We ran DFT-HSE06 on AgCuHgGeS4 [I-4, tetragonal] and found that its computed VBM–CBM gap is 1.12 eV. We ran DFT-PBEsol on YTiB4 [Immm, orthorhombic] (lattice fixed to that of YZrB4) and found that its λ is 0.310 and its electron MFP at 300 K is 9.463 nm. We ran DFT-r2SCAN on AlIn2Se2O2 [C2/m, monoclinic] and found that its ⟨d⟩ from the O site to its 5 NNs is 2.249 Å. We ran MACE-MPA-0 (machine-learned potential) on GdSc4 [I4/mmm, tetragonal] (remark: not the ground state) and found that its minimum optical phonon frequency ω_min at the Γ point (imaginary modes negative) is 74.01 cm⁻¹. We ran DFT (LDA) on MgCa2F6 [P-31m] and found that its hole effective mass mh* harmonically averaged over directions is 1.915 m_0. We ran DFT-r2SCAN on Ag2GeTe3 [Cmc21, orthorhombic] (remark: doubtful: the gap is so narrow that the bands may be inverted) and found that its hole effective mass mh* harmonically averaged over directions is 0.271 m_0. We ran DFT-HSE06 on Hg2B [P-3m1, trigonal] and found that its minimum optical phonon frequency ω_min at the Γ point (imaginary modes negative) is -478.2 cm⁻¹. When YAu2Zn3 [P6/mmm, hexagonal] (lattice fixed to that of YNi2Zn3) is calculated with WC, the D(E) averaged from about 0.2 eV below to about 0.2 eV above EF is 0.423 states/eV per atom.